Computed values

* BeGeN2 (space group Pna21): HSE06 with spin-orbit coupling where it matters, averaged at 300 K, over all directions ⟨m_h*⟩ (HSE06) 1.25 mₑ
* Ti₈Si(010) slab (space group No. 12): GGA-PBEsol WF 3.95 eV
* Al₅Sb₃Te₃(110) slab (space group No. 25): r²SCAN γ_surf 0.58 J m-2
* Sc3ZrN3 (space group I-43m): revTPSS ΔE_f -1.74 eV per atom